DFT results

crystal & system & functional & remark & raw formation energy of an added O atom with respect to O2 at 0 K [eV] \\
\hline
a shorted capacitor of polar (Pca21) Hf0.5Zr0.5O2 (001) between Mo(110) electrodes & 8 cation planes thick, ordered alloy, bcc Mo strained to fit the film, abrupt single-domain model, polarization counted from cubic fluorite, polarized from bottom to top, with one added O atom between cation planes 6 and 7 from the bottom, one per 79 Å², neutral cell & LDA on r2SCAN+rVV10 geometries & not checked against measurements; includes a change in the film far from the defect & -2.24 \\